MgSc8(SH)6Se2S8 (space group No. 5) / hybrid DFT (HSE06) / calculated VBM–CBM gap 2.50 eV
Bi8PdO8Br12 (space group No. 12) / hybrid DFT (HSE06) / calculated VBM–CBM gap 1.16 eV